First-principles data

a single Cu adatom on Cu(100) with a quarter monolayer of I by transition-state theory on RPBE with r²SCAN+rVV10's prefactor (remark: not checked against measurements; the added element's arrangement is assumed) => hop frequency per pathway in the easiest direction at 25 °C 500000 s⁻¹, hop frequency per pathway in the easiest direction at 100 °C 1.2e+07 s⁻¹, hop frequency per pathway in the easiest direction at 250 °C 4.2e+08 s⁻¹, hop frequency per pathway in the easiest direction at 400 °C 3.1e+09 s⁻¹